Computed values

Formula; Space group; System; Theory; Remark; Result
Cd5Ru6P; Immm; P = 20 GPa; HSE; -; net magnetic moment 0.39 μB/atom
Co3MnHf2; P63/mmc; -; PET-OMat-S (machine-learned potential); not the ground state; formation energy -0.37 eV/atom
Ni3Co4Ir; P3m1; -; r2SCAN+rVV10; -; formation energy 0.05 eV/atom
ordered W0.5Mo0.5S2; P-6m2; -; PET-OMAD-S (machine-learned potential); doubtful: it includes the strain energy of another functional's geometry; formation energy -0.94 eV/atom